First-principles data

compound & symmetry & system & functional & result \\
\hline
ZrPbPBr & Pmn21 & sheet, 1 layer & optB88-vdW & D(E) averaged from about 0.2 eV below to about 0.2 eV above E$_{F}$ 0.423 states/eV per atom \\
FeCo$_{2}$ (11-20) surface & P-6m2 & 6.1 Å film & GGA-PBEsol & D(E) averaged from about 0.2 eV below to about 0.2 eV above E$_{F}$ 0.971 states/eV per atom; spin polarization near the Fermi level -63.83 %; maximum spin magnetic moment on a single atom 2.845 μB \\
SiPb (10-10) surface & P6$_{3}$mc & 11.5 Å film & GGA-PBE & D(E) averaged from about 0.2 eV below to about 0.2 eV above E$_{F}$ 0.107 states/eV per atom \\
TiNbB$_{2}$ (010) surface & Amm2 & 8.2 Å film & LDA & D(E) averaged from about 0.2 eV below to about 0.2 eV above E$_{F}$ 0.735 states/eV per atom \\
Ta$_{2}$NbC$_{3}$ (001) surface & I4/mmm & 6.7 Å film & GGA-PBE & D(E) averaged from about 0.2 eV below to about 0.2 eV above E$_{F}$ 0.383 states/eV per atom \\
L10 NiPt (110) surface & P4/mmm & 7.7 Å film & GGA-PBE & D(E) averaged from about 0.2 eV below to about 0.2 eV above E$_{F}$ 1.653 states/eV per atom; spin polarization near the Fermi level -53.61 %; maximum spin magnetic moment on a single atom 0.789 μB \\
C54 titanium disilicide (001) surface & - & 4.2 Å film & GGA-PBE & D(E) averaged from about 0.2 eV below to about 0.2 eV above E$_{F}$ 0.749 states/eV per atom \\
HfZrAs4 & Pmn21 & (100) surface, 3.6 Å film & LDA & D(E) averaged from about 0.2 eV below to about 0.2 eV above E$_{F}$ 0.248 states/eV per atom \\